Relaxed structures from a DFT study of these cases:
- a layer of atomic N on the Si-terminated TaSi2(10-12) surface; 9.8 N atoms/nm²
- subsurface interstitial N under the Si-terminated TaSi2(10-12) surface
- inward diffusion of N at the Si-terminated TaSi2(10-12) surface
- outward diffusion of N at the Si-terminated TaSi2(10-12) surface
- the transition state for diffusion of N into the Si-terminated TaSi2(10-12) surface

They can include metastable forms, forms that only their symmetry keeps from distorting, and reference structures, such as a clean host or a free molecule. Many lattices were held, and may come from another functional. Learned potentials proposed many of the starting structures, and made any amorphous part.

A slab (10 N, 52 Si and 24 Ta atoms), relaxed in rev-vdW-DF2 with the first 24 atoms held:
86
Lattice="9.6002 0 0 0 10.607 0 0 0 23.9" pbc="T T F"
Si 1.147 6.573 5.538
Si 5.947 6.573 5.538
Si 3.547 10.157 5.5
Si 8.347 10.157 5.5
Si 2.4 2.47 5.988
Si 7.2 2.47 5.988
Si 3.654 5.536 6.361
Si 8.454 5.536 6.361
Ta 1.2 9.047 6.38
Ta 6 9.047 6.38
Ta 0 1.433 6.81
Ta 4.8 1.433 6.81
Ta 1.2 4.425 7.24
Ta 6 4.425 7.24
Si 3.654 7.937 7.259
Si 8.454 7.937 7.259
Si 2.4 0.395 7.632
Si 7.2 0.395 7.632
Si 3.547 3.315 8.12
Si 8.347 3.315 8.12
Si 1.147 6.899 8.082
Si 5.947 6.899 8.082
Si 0 9.819 8.569
Si 4.8 9.819 8.569
Si 1.257 2.267 8.932
Si 6.054 2.263 8.929
Ta 3.579 5.79 8.982
Ta 8.395 5.782 8.978
Ta 2.39 8.771 9.41
Ta 7.185 8.769 9.406
Ta 3.609 1.166 9.828
Ta 8.401 1.164 9.834
Si 1.238 4.675 9.832
Si 6.048 4.674 9.827
Si 4.794 7.745 10.214
Si 9.594 7.744 10.211
Si 3.535 3.654 10.648
Si 5.953 0.05 10.713
Si 1.141 0.059 10.722
Si 8.35 3.653 10.667
Si 2.388 6.585 11.167
Si 7.213 6.568 11.158
Si 3.639 9.618 11.541
Si 8.447 9.608 11.515
Ta 1.191 2.546 11.56
Ta 6.004 2.54 11.553
Ta 0.01 5.534 12.002
Ta 4.801 5.533 11.974
Si 8.431 1.442 12.429
Si 3.63 1.453 12.41
Ta 1.181 8.544 12.387
Ta 5.989 8.477 12.44
Si 2.435 4.484 12.774
Si 7.216 4.498 12.779
Si 1.141 0.398 13.302
Si 5.898 0.364 13.26
Si 3.511 7.419 13.28
Si 8.382 7.393 13.351
Si 4.763 3.355 13.701
Si 0.004 3.303 13.784
Si 6.083 6.374 14.035
Ta 8.411 9.939 14.087
Ta 3.545 9.987 14.124
Si 1.255 6.265 14.198
Ta 2.47 2.286 14.61
Ta 7.199 2.221 14.651
Si 1.152 8.499 15
Si 6.371 8.731 14.977
Ta 3.525 5.266 15.173
Ta 8.279 5.103 15.277
N 8.238 0.834 15.556
N 3.551 0.994 15.566
N 6.451 5.984 15.699
Si 5.202 0.73 15.845
N 2.476 9.134 15.842
Si 1.148 4.351 15.863
N 9.467 9.246 15.92
N 5.087 9.447 15.943
N 7.163 3.55 16.131
Si 8.271 7.923 16.138
Si 0.233 0.469 16.156
N 2.658 3.667 16.167
Si 3.827 8.265 16.239
Si 5.735 4.473 16.294
N 3.842 6.649 16.504
N 9.504 4.979 16.759

A slab (10 N, 52 Si and 24 Ta atoms), relaxed in rev-vdW-DF2 with the first 24 atoms held:
86
Lattice="9.6002 0 0 0 10.607 0 0 0 23.9" pbc="T T F"
Si 1.147 6.573 5.538
Si 5.947 6.573 5.538
Si 3.547 10.157 5.5
Si 8.347 10.157 5.5
Si 2.4 2.47 5.988
Si 7.2 2.47 5.988
Si 3.654 5.536 6.361
Si 8.454 5.536 6.361
Ta 1.2 9.047 6.38
Ta 6 9.047 6.38
Ta 0 1.433 6.81
Ta 4.8 1.433 6.81
Ta 1.2 4.425 7.24
Ta 6 4.425 7.24
Si 3.654 7.937 7.259
Si 8.454 7.937 7.259
Si 2.4 0.395 7.632
Si 7.2 0.395 7.632
Si 3.547 3.315 8.12
Si 8.347 3.315 8.12
Si 1.147 6.899 8.082
Si 5.947 6.899 8.082
Si 0 9.819 8.569
Si 4.8 9.819 8.569
Si 1.258 2.263 8.924
Si 6.055 2.263 8.934
Ta 3.588 5.785 8.988
Ta 8.39 5.787 8.979
Ta 2.395 8.766 9.422
Ta 7.19 8.772 9.412
Ta 3.598 1.155 9.845
Ta 8.407 1.168 9.842
Si 1.23 4.671 9.823
Si 6.047 4.683 9.813
Si 0.001 7.743 10.219
Si 4.811 7.749 10.231
Si 3.513 3.624 10.636
Si 8.35 3.656 10.648
Si 1.146 0.043 10.711
Si 5.951 0.068 10.696
Si 2.411 6.57 11.168
Si 7.214 6.609 11.159
Ta 1.149 2.518 11.548
Si 8.449 9.621 11.535
Ta 5.953 2.568 11.562
Si 3.647 9.607 11.566
Ta 0.013 5.544 12.001
Ta 4.787 5.469 11.959
Si 3.611 1.436 12.45
Ta 1.216 8.497 12.414
Si 8.39 1.485 12.45
Ta 6.006 8.545 12.482
Si 2.4 4.435 12.709
Si 7.242 4.5 12.737
Si 5.911 0.441 13.224
Si 1.077 0.328 13.283
Si 3.57 7.334 13.292
Si 8.435 7.454 13.357
Si 9.542 3.315 13.746
Si 4.681 3.315 13.754
Si 6.154 6.433 13.855
Ta 8.328 9.966 14.104
Si 1.242 6.321 14.239
Ta 3.625 9.892 14.198
Ta 2.355 2.16 14.63
Ta 7.147 2.428 14.675
Si 1.329 8.551 15.028
Ta 3.308 4.983 15.141
Ta 8.353 5.32 15.156
Si 6.345 8.551 15.251
Si 5.312 0.859 15.613
N 8.169 0.949 15.555
N 6.451 6.661 15.638
N 3.538 0.855 15.741
Si 0.274 0.721 15.816
N 2.791 8.832 15.798
N 0.078 9.475 15.846
N 2.037 3.681 15.897
N 6.852 4.035 15.939
N 5.224 9.68 15.979
Si 5.731 5.232 16.324
Si 8.498 8.215 16.361
N 9.576 5.094 16.554
N 4.175 5.401 16.812
Si 3.579 9.883 16.975
Si 0.981 3.939 17.31

A slab (10 N, 52 Si and 24 Ta atoms), relaxed in rev-vdW-DF2 with the first 24 atoms held:
86
Lattice="9.6002 0 0 0 10.607 0 0 0 23.9" pbc="T T F"
Si 1.147 6.573 5.538
Si 5.947 6.573 5.538
Si 3.547 10.157 5.5
Si 8.347 10.157 5.5
Si 2.4 2.47 5.988
Si 7.2 2.47 5.988
Si 3.654 5.536 6.361
Si 8.454 5.536 6.361
Ta 1.2 9.047 6.38
Ta 6 9.047 6.38
Ta 0 1.433 6.81
Ta 4.8 1.433 6.81
Ta 1.2 4.425 7.24
Ta 6 4.425 7.24
Si 3.654 7.937 7.259
Si 8.454 7.937 7.259
Si 2.4 0.395 7.632
Si 7.2 0.395 7.632
Si 3.547 3.315 8.12
Si 8.347 3.315 8.12
Si 1.147 6.899 8.082
Si 5.947 6.899 8.082
Si 0 9.819 8.569
Si 4.8 9.819 8.569
Si 1.26 2.268 8.915
Si 6.059 2.268 8.92
Ta 3.585 5.799 8.993
Ta 8.386 5.79 8.989
Ta 2.381 8.771 9.412
Ta 7.192 8.762 9.41
Ta 3.604 1.168 9.829
Ta 8.41 1.152 9.813
Si 1.246 4.688 9.834
Si 6.04 4.689 9.828
Si 0.011 7.747 10.234
Si 4.789 7.756 10.2
Si 8.333 3.653 10.645
Si 1.136 0.043 10.731
Si 5.948 0.055 10.69
Si 3.551 3.667 10.656
Si 2.397 6.597 11.192
Si 7.211 6.571 11.173
Ta 1.227 2.541 11.517
Ta 5.982 2.542 11.533
Si 3.631 9.618 11.542
Si 8.433 9.589 11.565
Ta 0.013 5.543 12.007
Ta 4.807 5.554 12.006
Si 8.416 1.378 12.353
Si 3.592 1.46 12.411
Ta 5.999 8.499 12.38
Ta 1.178 8.511 12.491
Si 7.207 4.501 12.793
Si 2.433 4.558 12.787
Si 5.836 0.35 13.223
Si 1.137 0.428 13.264
Si 8.373 7.417 13.342
Si 3.589 7.487 13.295
Si 9.432 3.327 13.473
Si 4.763 3.373 13.722
Ta 3.473 10.022 14.144
Si 6.05 6.22 14.249
Ta 8.388 10.042 14.226
Si 1.221 6.273 14.323
Ta 7.121 2.201 14.373
Ta 2.423 2.433 14.618
Si 6.214 8.606 14.925
N 0.41 3.225 15.172
Ta 8.431 5.207 15.197
Si 1.02 8.608 15.158
Ta 3.668 5.433 15.269
N 8.374 1 15.465
N 3.482 1.106 15.536
Si 5.157 0.828 15.746
N 2.406 9.205 15.906
N 5.024 9.531 15.894
Si 8.064 7.815 16.012
N 9.235 9.029 16.047
N 7.563 3.486 16.109
N 2.773 3.87 16.121
Si 5.807 3.558 16.343
Si 3.774 8.347 16.27
Si 8.947 2.334 16.468
Si 1.142 4.222 16.631
N 8.129 6.304 16.726
N 3.876 6.743 16.653

A slab (10 N, 52 Si and 24 Ta atoms), relaxed in rev-vdW-DF2 with the first 24 atoms held:
86
Lattice="9.6002 0 0 0 10.607 0 0 0 23.9" pbc="T T F"
Si 1.147 6.573 5.538
Si 5.947 6.573 5.538
Si 3.547 10.157 5.5
Si 8.347 10.157 5.5
Si 2.4 2.47 5.988
Si 7.2 2.47 5.988
Si 3.654 5.536 6.361
Si 8.454 5.536 6.361
Ta 1.2 9.047 6.38
Ta 6 9.047 6.38
Ta 0 1.433 6.81
Ta 4.8 1.433 6.81
Ta 1.2 4.425 7.24
Ta 6 4.425 7.24
Si 3.654 7.937 7.259
Si 8.454 7.937 7.259
Si 2.4 0.395 7.632
Si 7.2 0.395 7.632
Si 3.547 3.315 8.12
Si 8.347 3.315 8.12
Si 1.147 6.899 8.082
Si 5.947 6.899 8.082
Si 0 9.819 8.569
Si 4.8 9.819 8.569
Si 1.252 2.26 8.933
Si 6.05 2.256 8.933
Ta 3.589 5.785 8.987
Ta 8.394 5.795 8.975
Ta 2.392 8.771 9.422
Ta 7.188 8.781 9.41
Ta 3.594 1.145 9.848
Ta 8.407 1.169 9.838
Si 1.247 4.67 9.819
Si 6.051 4.671 9.804
Si 0.017 7.759 10.238
Si 4.797 7.758 10.214
Si 3.51 3.615 10.626
Si 8.339 3.651 10.64
Si 1.139 0.041 10.728
Si 5.937 0.071 10.737
Si 7.204 6.602 11.139
Si 2.405 6.584 11.176
Si 8.438 9.648 11.542
Ta 1.146 2.518 11.564
Ta 5.962 2.568 11.556
Si 3.642 9.587 11.582
Ta 4.782 5.478 11.906
Ta 0 5.532 11.952
Si 3.61 1.388 12.443
Ta 6.019 8.541 12.408
Si 8.341 1.494 12.454
Ta 1.209 8.496 12.496
Si 2.404 4.45 12.703
Si 7.247 4.543 12.743
Si 8.415 7.528 13.207
Si 1.076 0.363 13.295
Si 3.617 7.354 13.344
Si 5.847 0.393 13.383
Si 4.682 3.282 13.66
Si 9.504 3.391 13.741
Si 6.129 6.419 13.825
Si 1.366 6.22 14.049
Ta 8.293 10.072 14.124
Ta 3.508 9.839 14.212
Ta 2.427 2.134 14.627
Ta 7.118 2.55 14.702
Ta 3.455 5.043 15.008
Ta 8.433 5.525 15.056
Si 6.52 8.528 15.144
Si 0.95 8.304 15.333
N 8.202 1.137 15.484
N 6.681 6.747 15.559
N 3.428 0.797 15.659
Si 0.299 0.882 15.741
N 2.49 8.662 15.938
N 5.042 9.157 15.904
N 0.04 9.727 15.936
N 2.386 3.743 15.999
N 6.99 4.211 15.961
N 9.337 7.192 16.048
Si 5.09 0.5 16.059
Si 5.692 5.405 16.116
Si 0.67 3.562 16.223
Si 3.9 7.842 16.188
N 4.264 6.275 16.715
Si 8.433 8.603 16.752

A slab (10 N, 52 Si and 24 Ta atoms), relaxed in rev-vdW-DF2 with the first 24 atoms held:
86
Lattice="9.6002 0 0 0 10.607 0 0 0 23.9" pbc="T T F"
Si 1.147 6.573 5.538
Si 5.947 6.573 5.538
Si 3.547 10.157 5.5
Si 8.347 10.157 5.5
Si 2.4 2.47 5.988
Si 7.2 2.47 5.988
Si 3.654 5.536 6.361
Si 8.454 5.536 6.361
Ta 1.2 9.047 6.38
Ta 6 9.047 6.38
Ta 0 1.433 6.81
Ta 4.8 1.433 6.81
Ta 1.2 4.425 7.24
Ta 6 4.425 7.24
Si 3.654 7.937 7.259
Si 8.454 7.937 7.259
Si 2.4 0.395 7.632
Si 7.2 0.395 7.632
Si 3.547 3.315 8.12
Si 8.347 3.315 8.12
Si 1.147 6.899 8.082
Si 5.947 6.899 8.082
Si 0 9.819 8.569
Si 4.8 9.819 8.569
Si 1.259 2.268 8.924
Si 6.057 2.267 8.931
Ta 3.581 5.788 8.988
Ta 8.385 5.785 8.977
Ta 2.389 8.772 9.412
Ta 7.186 8.764 9.409
Ta 3.603 1.166 9.839
Ta 8.41 1.169 9.823
Si 1.243 4.673 9.831
Si 6.039 4.683 9.829
Si 0.005 7.733 10.22
Si 4.798 7.745 10.219
Si 8.336 3.659 10.647
Si 1.139 0.046 10.72
Si 5.947 0.059 10.702
Si 3.536 3.655 10.679
Si 2.409 6.568 11.189
Si 7.207 6.576 11.161
Ta 1.2 2.525 11.545
Ta 5.975 2.557 11.548
Si 3.643 9.615 11.539
Si 8.469 9.617 11.487
Ta 0.018 5.545 11.989
Ta 4.802 5.525 12.029
Si 8.394 1.443 12.408
Si 3.602 1.457 12.43
Ta 1.198 8.505 12.429
Ta 6.009 8.5 12.434
Si 2.41 4.509 12.797
Si 7.227 4.503 12.777
Si 5.881 0.381 13.214
Si 1.096 0.383 13.317
Si 3.568 7.45 13.284
Si 8.384 7.394 13.349
Si 9.529 3.312 13.604
Si 4.802 3.347 13.806
Ta 8.349 9.93 14.03
Si 6.11 6.373 14.059
Ta 3.556 9.968 14.124
Si 1.16 6.261 14.314
Ta 7.167 2.253 14.598
Ta 2.392 2.268 14.686
Ta 8.365 5.107 15.045
Si 1.219 8.601 15.011
Si 6.402 8.654 15.015
Ta 3.496 5.224 15.177
N 3.613 1.038 15.504
N 7.918 0.689 15.607
N 6.539 5.93 15.688
Si 5.266 0.746 15.761
N 2.521 9.161 15.922
N 9.496 9.32 15.918
N 5.132 9.477 15.915
Si 9.537 0.507 16.004
N 2.319 3.914 15.998
N 7.369 3.564 16.112
Si 8.345 7.847 16.123
Si 3.883 8.263 16.202
Si 0.633 3.572 16.259
Si 5.853 4.41 16.304
N 0.892 1.831 16.356
N 3.929 6.646 16.452

A slab (10 N, 52 Si and 24 Ta atoms), relaxed in rev-vdW-DF2 with the first 24 atoms held:
86
Lattice="9.6002 0 0 0 10.607 0 0 0 23.9" pbc="T T F"
Si 1.147 6.573 5.538
Si 5.947 6.573 5.538
Si 3.547 10.157 5.5
Si 8.347 10.157 5.5
Si 2.4 2.47 5.988
Si 7.2 2.47 5.988
Si 3.654 5.536 6.361
Si 8.454 5.536 6.361
Ta 1.2 9.047 6.38
Ta 6 9.047 6.38
Ta 0 1.433 6.81
Ta 4.8 1.433 6.81
Ta 1.2 4.425 7.24
Ta 6 4.425 7.24
Si 3.654 7.937 7.259
Si 8.454 7.937 7.259
Si 2.4 0.395 7.632
Si 7.2 0.395 7.632
Si 3.547 3.315 8.12
Si 8.347 3.315 8.12
Si 1.147 6.899 8.082
Si 5.947 6.899 8.082
Si 0 9.819 8.569
Si 4.8 9.819 8.569
Si 1.254 2.262 8.935
Si 6.055 2.258 8.924
Ta 3.581 5.787 8.978
Ta 8.392 5.794 8.979
Ta 2.391 8.769 9.423
Ta 7.188 8.778 9.411
Ta 3.605 1.147 9.84
Si 1.235 4.675 9.821
Si 6.059 4.663 9.795
Ta 8.41 1.177 9.851
Si 4.8 7.753 10.223
Si 0.007 7.754 10.255
Si 3.507 3.605 10.63
Si 1.145 0.051 10.719
Si 5.949 0.059 10.737
Si 8.337 3.655 10.654
Si 2.384 6.583 11.165
Si 7.185 6.603 11.15
Ta 5.974 2.549 11.524
Si 8.462 9.636 11.521
Ta 1.157 2.53 11.575
Si 3.654 9.607 11.57
Ta 4.751 5.477 11.864
Ta 9.595 5.535 11.977
Si 3.649 1.412 12.439
Ta 6.026 8.53 12.43
Si 8.353 1.499 12.51
Ta 1.225 8.518 12.486
Si 2.406 4.47 12.698
Si 7.206 4.53 12.751
Si 1.106 0.38 13.266
Si 8.377 7.494 13.273
Si 5.895 0.388 13.378
Si 3.628 7.383 13.35
Si 4.79 3.289 13.701
Si 9.498 3.384 13.747
Si 5.974 6.348 13.876
Si 1.362 6.296 14.076
Ta 8.336 9.997 14.077
Ta 3.531 9.856 14.171
Ta 2.476 2.177 14.632
Ta 7.132 2.586 14.738
Ta 3.584 5.142 14.925
Ta 8.37 5.476 15.017
Si 6.659 8.454 15.306
Si 0.914 8.362 15.407
N 3.523 0.849 15.614
Si 0.388 0.881 15.585
N 0.395 6.68 15.552
N 8.228 1.079 15.713
N 5.055 9.114 15.842
N 2.355 3.895 15.875
N 2.491 8.711 15.92
Si 5.156 0.403 16.025
N 6.866 4.269 15.951
Si 3.884 7.806 16.038
N 0 9.743 16.006
N 7.134 6.954 16.139
Si 5.9 5.732 16.17
Si 0.714 3.541 16.276
N 4.319 6.288 16.707
Si 7.934 10.176 16.735

A slab (10 N, 52 Si and 24 Ta atoms), relaxed in rev-vdW-DF2 with the first 24 atoms held:
86
Lattice="9.6002 0 0 0 10.607 0 0 0 23.9" pbc="T T F"
Si 1.147 6.573 5.538
Si 5.947 6.573 5.538
Si 3.547 10.157 5.5
Si 8.347 10.157 5.5
Si 2.4 2.47 5.988
Si 7.2 2.47 5.988
Si 3.654 5.536 6.361
Si 8.454 5.536 6.361
Ta 1.2 9.047 6.38
Ta 6 9.047 6.38
Ta 0 1.433 6.81
Ta 4.8 1.433 6.81
Ta 1.2 4.425 7.24
Ta 6 4.425 7.24
Si 3.654 7.937 7.259
Si 8.454 7.937 7.259
Si 2.4 0.395 7.632
Si 7.2 0.395 7.632
Si 3.547 3.315 8.12
Si 8.347 3.315 8.12
Si 1.147 6.899 8.082
Si 5.947 6.899 8.082
Si 0 9.819 8.569
Si 4.8 9.819 8.569
Si 1.254 2.269 8.936
Si 6.059 2.265 8.927
Ta 3.584 5.788 8.998
Ta 8.391 5.781 8.982
Ta 2.383 8.769 9.407
Ta 7.182 8.769 9.4
Ta 3.6 1.162 9.836
Ta 8.408 1.17 9.835
Si 1.24 4.677 9.835
Si 6.041 4.681 9.822
Si 0.001 7.732 10.218
Si 4.796 7.748 10.21
Si 1.137 0.054 10.724
Si 5.943 0.063 10.704
Si 3.545 3.643 10.661
Si 8.333 3.654 10.669
Si 2.412 6.578 11.197
Si 7.205 6.577 11.161
Ta 5.963 2.563 11.546
Si 3.634 9.601 11.523
Si 8.456 9.617 11.48
Ta 1.19 2.544 11.586
Ta 0.022 5.522 12.022
Ta 4.811 5.538 11.986
Si 3.586 1.427 12.426
Si 8.348 1.441 12.428
Ta 1.201 8.499 12.434
Ta 6.014 8.524 12.393
Si 2.461 4.535 12.764
Si 7.205 4.532 12.762
Si 1.044 0.359 13.341
Si 5.813 0.411 13.268
Si 8.39 7.395 13.317
Si 3.63 7.404 13.363
Si 4.718 3.317 13.716
Si 9.475 3.283 13.662
Ta 8.288 9.896 14.012
Ta 3.492 9.912 14.093
Si 6.017 6.282 14.226
Si 1.24 6.262 14.29
Ta 2.369 2.228 14.695
Ta 7.089 2.321 14.688
Ta 8.408 5.171 14.983
Si 6.291 8.532 14.978
Si 1.176 8.577 15.001
Ta 3.623 5.358 15.333
N 7.92 0.695 15.541
N 3.493 0.908 15.492
Si 5.115 0.645 15.838
Si 9.538 0.495 15.935
N 2.341 3.894 15.905
N 7.141 4.021 15.935
Si 8.3 7.763 15.935
N 2.479 9.099 15.918
N 9.433 9.259 15.908
N 5.104 9.424 15.962
Si 3.838 8.194 16.201
N 0.861 1.84 16.347
Si 0.661 3.599 16.301
Si 5.491 3.651 16.378
N 5.832 1.956 16.593
N 3.821 6.632 16.749

A slab (10 N, 52 Si and 24 Ta atoms), relaxed in rev-vdW-DF2 with the first 24 atoms held:
86
Lattice="9.6002 0 0 0 10.607 0 0 0 23.9" pbc="T T F"
Si 1.147 6.573 5.538
Si 5.947 6.573 5.538
Si 3.547 10.157 5.5
Si 8.347 10.157 5.5
Si 2.4 2.47 5.988
Si 7.2 2.47 5.988
Si 3.654 5.536 6.361
Si 8.454 5.536 6.361
Ta 1.2 9.047 6.38
Ta 6 9.047 6.38
Ta 0 1.433 6.81
Ta 4.8 1.433 6.81
Ta 1.2 4.425 7.24
Ta 6 4.425 7.24
Si 3.654 7.937 7.259
Si 8.454 7.937 7.259
Si 2.4 0.395 7.632
Si 7.2 0.395 7.632
Si 3.547 3.315 8.12
Si 8.347 3.315 8.12
Si 1.147 6.899 8.082
Si 5.947 6.899 8.082
Si 0 9.819 8.569
Si 4.8 9.819 8.569
Si 1.25 2.262 8.937
Si 6.053 2.266 8.931
Ta 3.593 5.787 8.988
Ta 8.397 5.788 8.987
Ta 2.381 8.777 9.411
Ta 7.181 8.774 9.404
Ta 3.594 1.163 9.847
Ta 8.4 1.167 9.83
Si 1.259 4.673 9.825
Si 6.041 4.682 9.827
Si 0.015 7.748 10.231
Si 4.79 7.758 10.201
Si 8.335 3.647 10.649
Si 1.127 0.04 10.736
Si 5.937 0.06 10.702
Si 3.558 3.65 10.654
Si 2.42 6.588 11.179
Si 7.208 6.585 11.154
Si 3.627 9.61 11.549
Si 8.444 9.615 11.512
Ta 1.184 2.528 11.584
Ta 5.967 2.552 11.56
Ta 0.022 5.529 11.964
Ta 4.837 5.537 12.024
Si 3.564 1.418 12.441
Si 8.391 1.426 12.408
Ta 5.991 8.504 12.381
Ta 1.181 8.492 12.482
Si 2.462 4.48 12.729
Si 7.261 4.517 12.737
Si 5.826 0.357 13.24
Si 8.358 7.428 13.234
Si 3.604 7.454 13.262
Si 1.046 0.359 13.398
Si 9.507 3.346 13.636
Si 4.719 3.317 13.748
Si 1.412 6.276 14.025
Ta 8.285 9.949 14.071
Si 6.169 6.382 14.197
Ta 3.458 9.92 14.156
Ta 7.118 2.292 14.517
Ta 2.381 2.259 14.715
Ta 8.465 5.188 15.084
Si 6.371 8.549 15.054
Ta 3.555 5.292 15.159
Si 0.863 8.221 15.363
N 3.522 0.945 15.549
N 7.937 0.86 15.586
Si 5.196 0.706 15.73
Si 9.579 0.625 15.904
N 2.333 3.954 15.936
N 7.117 3.972 15.874
N 2.375 8.892 15.86
N 5.031 9.409 15.878
N 9.218 6.977 15.975
N 9.438 9.499 16.059
Si 3.824 8.165 16.206
Si 5.488 3.53 16.256
Si 0.674 3.633 16.335
N 0.922 1.908 16.4
N 4.05 6.561 16.53
Si 8.196 8.279 16.656

A slab (10 N, 52 Si and 24 Ta atoms), relaxed in rev-vdW-DF2 with the first 24 atoms held:
86
Lattice="9.6002 0 0 0 10.607 0 0 0 23.9" pbc="T T F"
Si 1.147 6.573 5.538
Si 5.947 6.573 5.538
Si 3.547 10.157 5.5
Si 8.347 10.157 5.5
Si 2.4 2.47 5.988
Si 7.2 2.47 5.988
Si 3.654 5.536 6.361
Si 8.454 5.536 6.361
Ta 1.2 9.047 6.38
Ta 6 9.047 6.38
Ta 0 1.433 6.81
Ta 4.8 1.433 6.81
Ta 1.2 4.425 7.24
Ta 6 4.425 7.24
Si 3.654 7.937 7.259
Si 8.454 7.937 7.259
Si 2.4 0.395 7.632
Si 7.2 0.395 7.632
Si 3.547 3.315 8.12
Si 8.347 3.315 8.12
Si 1.147 6.899 8.082
Si 5.947 6.899 8.082
Si 0 9.819 8.569
Si 4.8 9.819 8.569
Si 1.253 2.263 8.936
Si 6.052 2.264 8.928
Ta 3.59 5.79 8.989
Ta 8.396 5.787 8.986
Ta 2.383 8.773 9.412
Ta 7.178 8.772 9.391
Ta 3.598 1.168 9.844
Ta 8.403 1.175 9.821
Si 1.262 4.673 9.834
Si 6.041 4.677 9.833
Si 0.014 7.745 10.231
Si 4.787 7.751 10.209
Si 1.128 0.044 10.73
Si 5.931 0.051 10.705
Si 3.562 3.657 10.656
Si 8.33 3.655 10.659
Si 2.423 6.587 11.199
Si 7.203 6.585 11.151
Ta 5.976 2.543 11.547
Si 3.628 9.609 11.546
Si 8.453 9.618 11.468
Ta 1.203 2.527 11.578
Ta 0.027 5.539 11.972
Ta 4.842 5.535 12.038
Si 3.584 1.426 12.444
Si 8.368 1.442 12.414
Ta 5.977 8.509 12.389
Ta 1.167 8.486 12.494
Si 2.472 4.485 12.756
Si 7.249 4.5 12.774
Si 8.333 7.429 13.223
Si 1.035 0.371 13.319
Si 5.837 0.369 13.332
Si 3.602 7.435 13.319
Si 9.494 3.365 13.615
Si 4.791 3.298 13.735
Ta 8.227 9.931 13.96
Si 1.413 6.239 14.098
Ta 3.422 9.906 14.137
Si 6.16 6.395 14.223
Ta 7.189 2.372 14.592
Ta 2.377 2.247 14.722
Si 6.304 8.618 15.047
Ta 8.521 5.304 15.06
Ta 3.637 5.235 15.227
Si 0.748 8.396 15.281
Si 9.344 0.844 15.591
N 3.469 0.935 15.574
Si 5.11 0.577 15.77
N 7.308 3.986 15.929
N 9.137 7.153 15.927
N 2.27 8.926 15.866
N 4.937 9.375 15.932
N 2.4 3.889 15.982
N 9.284 9.716 15.985
Si 3.692 8.139 16.18
N 0.758 1.987 16.295
Si 0.695 3.729 16.276
N 6.087 1.788 16.44
Si 5.68 3.529 16.456
N 3.963 6.564 16.587
Si 8.119 8.449 16.61

A slab (10 N, 52 Si and 24 Ta atoms), relaxed in rev-vdW-DF2 with the first 24 atoms held:
86
Lattice="9.6002 0 0 0 10.607 0 0 0 23.9" pbc="T T F"
Si 1.147 6.573 5.538
Si 5.947 6.573 5.538
Si 3.547 10.157 5.5
Si 8.347 10.157 5.5
Si 2.4 2.47 5.988
Si 7.2 2.47 5.988
Si 3.654 5.536 6.361
Si 8.454 5.536 6.361
Ta 1.2 9.047 6.38
Ta 6 9.047 6.38
Ta 0 1.433 6.81
Ta 4.8 1.433 6.81
Ta 1.2 4.425 7.24
Ta 6 4.425 7.24
Si 3.654 7.937 7.259
Si 8.454 7.937 7.259
Si 2.4 0.395 7.632
Si 7.2 0.395 7.632
Si 3.547 3.315 8.12
Si 8.347 3.315 8.12
Si 1.147 6.899 8.082
Si 5.947 6.899 8.082
Si 0 9.819 8.569
Si 4.8 9.819 8.569
Si 1.253 2.267 8.935
Si 6.055 2.267 8.931
Ta 3.596 5.79 8.993
Ta 8.394 5.79 8.982
Ta 2.383 8.772 9.408
Ta 7.182 8.78 9.399
Ta 3.599 1.164 9.834
Ta 8.402 1.17 9.827
Si 1.254 4.672 9.83
Si 6.043 4.683 9.828
Si 0.008 7.752 10.226
Si 4.799 7.757 10.21
Si 3.553 3.653 10.643
Si 1.133 0.043 10.71
Si 5.932 0.056 10.718
Si 8.336 3.655 10.664
Si 2.415 6.583 11.18
Si 7.207 6.589 11.151
Si 3.634 9.595 11.537
Si 8.429 9.632 11.521
Ta 1.183 2.522 11.566
Ta 5.971 2.556 11.562
Ta 0.024 5.527 11.985
Ta 4.843 5.55 12.021
Si 3.604 1.39 12.413
Si 8.355 1.475 12.399
Ta 5.996 8.522 12.398
Ta 1.172 8.467 12.476
Si 7.252 4.541 12.747
Si 2.474 4.451 12.75
Si 8.361 7.48 13.218
Si 1.081 0.339 13.253
Si 3.609 7.425 13.275
Si 5.811 0.369 13.357
Si 4.678 3.322 13.649
Si 9.563 3.342 13.739
Si 1.426 6.192 14.08
Ta 3.432 9.864 14.143
Ta 8.267 10.058 14.092
Si 6.152 6.436 14.213
Ta 2.384 2.2 14.569
Ta 7.123 2.437 14.611
Ta 8.436 5.31 15.026
Si 6.372 8.64 15.092
Ta 3.589 5.113 15.262
Si 0.834 8.261 15.263
N 8.325 1.113 15.351
N 3.323 0.847 15.619
Si 4.971 0.609 15.831
Si 0.341 0.768 15.792
N 2.348 8.826 15.839
N 7.154 4.089 15.906
N 9.161 7.081 15.924
N 9.482 9.619 15.925
N 2.378 3.755 16.01
N 4.982 9.389 15.974
Si 3.786 8.107 16.205
Si 0.695 3.476 16.287
N 5.881 1.891 16.418
Si 5.548 3.605 16.455
N 4.03 6.514 16.53
Si 8.247 8.446 16.669
